With DFT-r2SCAN, we obtain for the (1 0 0) surface plane of LaCu2Ge2 (space group I4/mmm, no. 139) (6.4 Å slab) (remark: doubtful: it includes the strain energy of another functional's geometry) an E_surf of 1.5 J/m2.
With DFT-PBEsol, we obtain for the (11-20) surface plane of Ga3PAsSb (space group P3m1, no. 156) (6.2 Å slab) (remark: doubtful: it includes the strain energy of another functional's geometry) an E_surf of 0.7 J/m2.